DFT results

| formula | symmetry | system | functional | result |
|---|---|---|---|---|
| GeRbS3Tl2 | C2/m, no. 12 | - | r2SCAN+rVV10 | bulk modulus 24 GPa |
| GeS2Sc3 | Immm, no. 71 | - | DFT-r2SCAN | ΔH_f -1.77 eV atom⁻¹ |
| Co3Ga4Ru | Pmmm, no. 47 | - | DFT-r2SCAN | ΔH_f -0.23 eV atom⁻¹ |
| AgAlS4Zn2 | I-42m, no. 121 | - | DFT-r2SCAN | V/N 20.4 Å3/atom |
| CuSiTi (112) surface | Pnma, no. 62 | - | DFT-r2SCAN | surface formation energy 1.99 J m⁻² |
| O5SrV2 | Pmmn, no. 59 | start: r²SCAN | DFT (r2SCAN) | energy gap E_g of the r²SCAN calculation used as input to G₀W₀ 1.18 eV |
| Ti2S3 | C2/m | - | DFT-r2SCAN | shear modulus G 61 GPa; Young's modulus of elasticity 148 GPa |
| Fe2TiGa | Fm-3m | (311) surface | DFT-r2SCAN | surface formation energy 1.84 J m⁻² |